Calculated properties

compound; symmetry; case; functional; remark; result
orthorhombic HfMoO4; Cmmm; (100)-oriented surface; r2SCAN+rVV10; -; surface formation energy 1.54 J/m2
zinc blende magnesium monosulfide; -; gap: HSE06; the Bethe-Salpeter equation (on r2SCAN's bands); -; "BSE-calculated electron–hole binding energy of the lowest-lying spin-singlet exciton 0.284 eV; E(first bright exciton) − E(S1) 0.000 meV; energy of the first non-dark singlet exciton relative to the lowest singlet 0.000 meV; total oscillator strength f_tot of the first bright exciton 4.59 per nm³; lowest bright exciton oscillator strength for optimally polarised light 4.6 per nm³; exciton singlet–triplet splitting 35.9 meV"
tetragonal AlAuS2; I-42d; -; r2SCAN meta-GGA; -; "ρ_calc 5.74 g/cm^3; formation energy with respect to competing phases 146 meV atom⁻¹; cohesive energy (E_coh) 3.94 eV atom⁻¹"
LiGeSbSe3; P21/c; -; r2SCAN+rVV10; -; "shear modulus 22 GPa; elastic modulus (E) 51 GPa"
Ga2SeS; P-3m1; -; r2SCAN+D4; -; magnetization M 0.00 μ_B/atom
PdAu2Te6; P-31m; (2-1-11) surface; r2SCAN+rVV10; -; work function Φ 4.98 eV
monoclinic Cu2S2Se2SiZn; Pc; -; r2SCAN meta-GGA; -; mean atomic volume 19.5 Å³ per atom
tetragonal KMgP; P4/nmm; -; r2SCAN meta-GGA; -; "ρ_calc 2.09 g/cm^3; formation energy with respect to competing phases -167 meV atom⁻¹; cohesive energy (E_coh) 2.79 eV atom⁻¹"
MnP-type nickel monosilicide; -; single bismuth impurity atom; r2SCAN meta-GGA; -; "dilute heat of solution of Bi 2.61 eV; solution energy of Bi at the solubility limit 2.61 eV; relaxation volume of the Bi solute 14.0 Å^3"
orthorhombic Cu4Ge4Sc3; Immm; -; r2SCAN meta-GGA; -; K0 118 GPa
Cd5TeS4; I-4m2; (100) surface; r2SCAN meta-GGA; -; surface formation energy 0.39 J/m2
triclinic Fe5O16P4; P-1; -; r2SCAN meta-GGA; -; magnetization M 0.00 μ_B/atom
cubic CdHg3Te4; P-43m; -; QSGW; -; calculated electronic band gap 0.45 eV
monoclinic As3Ca2Mg2; C2/m; -; r2SCAN meta-GGA; -; magnetization M 0.00 μ_B/atom
tetragonal SSeZn2; P-4m2; -; r2SCAN+D4; -; mean atomic volume 20.9 Å³ per atom
rhombohedral Al3Hf2Zn; R-3m; (10-11)-oriented surface; r2SCAN meta-GGA; -; surface formation energy 1.80 J/m2
AuCd-type IrMo; -; (001)-oriented surface; DFT-LDA; -; work function Φ 5.34 eV
rhombohedral Ba3O4Zn; R-3c; -; r2SCAN meta-GGA; -; mean atomic volume 18.6 Å³ per atom
Fe11Pt5; P4/mmm; (201) surface; r2SCAN meta-GGA; -; surface formation energy 2.15 J/m2
trigonal BeCa7O48Te8Ti8; P312; -; HSEsol; -; ΔHf -2.31 eV atom⁻¹
orthorhombic CuIr2La3; Pnma; (100)-oriented surface; r2SCAN meta-GGA; -; surface formation energy 0.86 J/m2
hexagonal RbSn3; P63/mmc; -; r2SCAN+rVV10; -; mean atomic volume 34.9 Å³ per atom
Ag2HgGeS4; Pc; -; HSE06 hybrid DFT; -; "calculated minimum direct energy gap 1.54 eV; bandgap calculated with spin–orbit coupling (SOC) 1.53 eV"
rhombohedral F6LiMn; R-3; -; r2SCAN+rVV10; -; magnetization M 0.25 μ_B/atom
LiPd6Te; I4/mmm; -; r2SCAN meta-GGA; -; "ρ_calc 10.48 g/cm^3; formation energy with respect to competing phases 14 meV atom⁻¹; cohesive energy (E_coh) 3.86 eV atom⁻¹; DOS at the Fermi level 0.53 per eV per atom"
rhombohedral CsPrSe2; R-3m; Si interstitial; the study of a defect in HSE06 (with r2SCAN+rVV10's lattice and size correction); 4f levels left out; "HSE06 donor charge transition level below the conduction band minimum 0.70 eV; HSE06 energy separation between the deepest defect level and the nearest band edge 0.87 eV"
Pt3Sn2; Pnma; (302) surface; r2SCAN meta-GGA; -; surface formation energy 1.02 J/m2
cubic C4SnTi3; Pm-3m; -; r2SCAN meta-GGA; -; mean atomic volume 10.9 Å³ per atom
hexagonal Mn2Si; P63/mmc; (11-20)-oriented surface; r2SCAN meta-GGA; -; work function Φ 4.22 eV
trigonal HfLaO6Sb; P312; (0001)-oriented surface, atoms: as cut, against: SiC; r2SCAN meta-GGA; -; "ionization potential (semilocal DFT) 2.76 eV; EA (semi-local DFT) -1.39 eV"
Ag16Sn7MoTe16Se8; Pm; -; r2SCAN+rVV10; -; "ρ_calc 6.00 g/cm^3; formation energy with respect to competing phases 101 meV atom⁻¹; cohesive energy (E_coh) 3.10 eV atom⁻¹; DOS at the Fermi level 0.00 per eV per atom"
orthorhombic P2STb3; Immm; -; r2SCAN+rVV10; -; ΔHf -2.12 eV atom⁻¹